DFT results

At the HSE06 + transition-state theory with r²SCAN prefactors level, hydrogen interstitial (H_i) in amorphous In-Ti oxide with In:Ti = 5:1 (remark: a learned potential made the glass; the activation energy is too high, to judge by measurements on In-Ga-Zn oxides) shows a standard deviation across samples of the Arrhenius activation energy of defect diffusion, charge state +1, 100 to 400 °C of 0.16 eV.
According to DD-PBE0 + transition-state theory with r²SCAN prefactors, interstitial H in loosely packed, low-density amorphous InGaZnO4 (4.75 g/cm³) (remark: a learned potential made the glass; the activation energy is too high, to judge by measurements) has a standard deviation across samples of the Arrhenius activation energy of defect diffusion, charge state +1, 100 to 400 °C of 0.27 eV.
According to r²SCAN + transition-state theory, oxygen vacancy in amorphous indium–gallium–zinc oxide (In:Ga:Zn atomic ratio 2:1:2) (remark: a learned potential made the glass; not checked against measurements) has a standard deviation across samples of the Arrhenius activation energy of defect diffusion, charge state +2, 100 to 400 °C of 0.11 eV.